- Zr2N in P4_2/mnm, neutral N monovacancy, under nitrogen-rich conditions: DFT-r2SCAN formation energy E_f 4.3 eV
- Sr12Al14O33 in P1, neutral Al vacancy, Al-rich: DFT-r2SCAN formation energy E_f 10.1 eV